Simulation summary

harmonic transition-state theory on rev-vdW-DF2 run on *SiH₃CH₂CHCH₂ → *CH₂CHCH₂ + *SiH₃ on the Si-terminated (111) facet of NiSi₂ (remark: this method missed its lab check on barriers) finished: log10 of the forward rate constant in s⁻¹ at 200 °C = 1.7, log10 of the forward rate constant in s⁻¹ at 300 °C = 3.7, log10 of the forward rate constant in s⁻¹ at 400 °C = 5.1, log10 k_b (s⁻¹ per site, unit coverages) at 300 °C = -0.1, log10 of the reactive uptake coefficient per gas-surface collision at T = 300 °C = -5.7
RPBE ΔSCF on r²SCAN+rVV10 geometries run on Mo(110) with one threefold-site O atom per two top-layer Mo atoms (2×1 periodicity), O atom (in C6H15O3Si; bonded to C and Si, and to Mo of the surface) of reacted Si(OEt)4 (split into C6H15O3Si (on Mo and O) and C2H5O (on Mo)), surface coverage 0.89 nm⁻² (remark: its lab check passed, but had no case like this; other products may be lower) finished: binding energy E_b of the oxygen 1s level with respect to the Fermi energy after calibration to one experimental line = 532.69 eV
LAK on r²SCAN geometries run on amorphous InGaZnO4 of low density (5.53 g/cm³), O atom (bonded to 3 In and 1 Ga at 1.83 to 2.48 Å), defect-free, quenched sample 8 (remark: such values missed their lab check; a learned potential made the glass) finished: ¹⁷O quadrupole coupling C_Q (eQV_zz/h) = -2.53 MHz
PBEsol on r²SCAN+rVV10 geometries run on free-standing HfO₂ slab (parent phase: tetragonal P42/nmc, orientation: (100), cation layers: 8), uncapped and unpassivated, modeled in a 2×1 cell, hkl referred to a 3.6 × 3.6 × 5.2 Å unit cell (remark: not checked against measurements) finished: polymorph energy of the bulk from which the slab was cut, measured from the monoclinic (P21/c) bulk = 134.8 meV per cation
PBE0-D3(BJ)/SMD//B3LYP-D4 run on the aqueous reaction H3PO4 + Si(OH)2(OSiH3)(CH2SiH3) → Si(OH)2(CH2SiH3)(OP(O)(OH)2) + SiH3(OH), undissociated molecules at 1 mol/L in pure water, no explicit solvent (remark: checked against only a few measurements) finished: ΔG_rxn at 25 °C = 6.8 kJ/mol
PBEsol ΔSCF on r²SCAN+rVV10 geometries run on hydroxylated monoclinic ZrO2(-111), with 4.5 bridging OH per nm², Cl atom (in ClMoO2; bonded to Mo) of the adsorbed product of the step O-H* + MoO2Cl2 → O-MoO2Cl* + HCl, coverage 0.75 per nm² (remark: not checked against measurements; the product may have lower forms) finished: Cl 2p3/2 core-level shift (CLS) from the line of Cl bound to Mo in gas-phase MoO₂Cl₂ = -2.65 eV
ωB97M-V//ωB97X-D3(BJ) run on gas-phase ion-pair formation e⁻ + LaCl2(OMe) → LaCl(OMe)⁺ + Cl⁻ + e⁻ (remark: not checked against measurements) finished: thermodynamic threshold energy at 0 K = 7.05 eV
r2SCAN run on a stack of monoclinic HfO2(010) between W(110) electrodes (remark: one small model of the interface) finished: Bader electrons gained by the electrode per unit interface area = -1.70 per nm²